DFT results

With transition-state theory on ωB97M-V//r2SCAN+rVV10, we obtain for the reaction O-H* + MoO2Cl2 → O-MoO2Cl* + HCl at a full inhibitor layer of butylphosphonic acid (bound by BuPO3H2 + OH* → PC4H10O3* + H2O; 3.4 per nm²), less one molecule per cell, on amorphous SiO₂ with 4.1 OH/nm² (at a gas pressure of 10 Pa, in a 1.45 nm² simulation cell) (remark: not checked against measurements; an unconfirmed saddle; one patch of a glass that a learned potential made; the slab has a lower form; with estimated vibrations) a log10 of the rate constant from the adsorbed state in s⁻¹ at 400 °C of 5.1.